Calculated properties

crystal  space group  case  theory  remark  result
ICl  Cm  Br substituting for Cl (2-fold site), 1 in 16  HSE06+D3  -  a 8.995 angstrom; cell length b 7.584 angstrom; c 6.155 angstrom; average bond length at the dopant site (2 nearest neighbors) 2.773 angstrom; volumetric strain based on volume per atom 0.802 %
Al3Cu2RhHf3  P31m  -  r²SCAN  -  a 6.476 angstrom; c 4.053 angstrom
GaVO4  Cmcm  Ti substituting for V, 1 in 6  r²SCAN  -  a 5.578 angstrom; cell length b 8.228 angstrom; c 6.029 angstrom; average bond length at the dopant site (4 nearest neighbors) 1.816 angstrom; volumetric strain based on volume per atom 0.663 %
Sn4CoSc  Fmmm  -  r²SCAN  doubtful: the k-mesh, or the interpolation on it, may be too coarse  a 9.010 angstrom; cell length b 9.060 angstrom
β-zirconium molybdate  -  vanadium at the molybdenum position, 1 of 8 replaced  r²SCAN  -  a 11.42 angstrom; cell length b 7.924 angstrom; c 7.511 angstrom; average bond length at the dopant site (5 nearest neighbors) 1.826 angstrom; volumetric strain based on volume per atom -0.016 %
Ga2Pd4HfSc  P-6m2  tungsten at the hafnium position (W_Hf), 1 of 4 replaced  r²SCAN  -  a 4.266 angstrom; c 8.479 angstrom; average bond length at the dopant site (8 nearest neighbors) 2.765 angstrom; volumetric strain based on volume per atom -1.108 %
Pb2AcNaS4  I4/mmm  calcium at the sodium position (Ca_Na), 1 of 4 replaced  r²SCAN  -  a 6.000 angstrom; c 11.98 angstrom; average bond length at the dopant site (6 nearest neighbors) 2.913 angstrom; volumetric strain based on volume per atom 0.462 %
CdZn7S6Se2  P1  Te substituting for Se (next to 4 Zn), 1 in 4  r²SCAN  -  a 3.913 angstrom; cell length b 6.812 angstrom; c 13.40 angstrom; average bond length at the dopant site (4 nearest neighbors) 2.564 angstrom; volumetric strain based on volume per atom 1.577 %